rhombohedral Sn$_2$Ge$_2$STe$_3$ (No. 160) was studied in SevenNet-0 (machine-learned potential), where its bulk modulus equals 28 GPa.
trigonal Pd$_9$MgZn$_2$ (No. 164) was studied in PET-MAD-S 1.6 (machine-learned potential), where its energy of formation equals -0.39 eV per atom.